{"compound": "Ni3Si", "space_group": "Pm-3m", "system": "Br migration by the interstitial mechanism, at rest Br takes a site of Si and pushes that atom out", "method": "r2SCAN + harmonic transition-state theory", "remark": "not checked against measurements; the small cell strains the interstitial, raising its energy; the small cell strains the saddle, raising its energy; one saddle of the network is mostly a move of host atoms, with an assumed prefactor; most of the impurity would be trapped at vacancies, so a measured diffusivity would be lower; reaching this path from the most stable site may cost more", "log₁₀[D(100 °C)/(m² s⁻¹)]": -17.6, "log₁₀[D(400 °C)/(m² s⁻¹)]": -13.3, "log₁₀[D(800 °C)/(m² s⁻¹)]": -11.3, "Arrhenius activation energy Ea of diffusion at 400 °C [eV]": 0.71, "log10 of the diffusion pre-exponential factor D0 (m²/s) at 400 °C": -7.9}
{"compound": "Al3Ta", "space_group": "I4/mmm", "system": "D0₂₂ type, tensile loading along [100] superimposed on 8 GPa hydrostatic pressure held fixed, remaining stresses relaxed, stress and strain referred to the pressurized reference state", "method": "r2SCAN", "remark": "past the first instability in r2SCAN", "d(Ta–Al) of the most stretched bond at tensile strain ε = 13.8% [Å]": 2.998, "d(Ta–Al) of the most stretched bond at tensile strain ε = 14.5% [Å]": 3.010, "d(Ta–Al) of the most stretched bond at tensile strain ε = 15% [Å]": 3.020, "d(Ta–Al) of the most stretched bond at tensile strain ε = 15.3% [Å]": 3.026, "d(Ta–Al) of the most stretched bond at tensile strain ε = 15.6% [Å]": 3.032, "d(Ta–Al) of the most stretched bond at tensile strain ε = 16.2% [Å]": 3.097}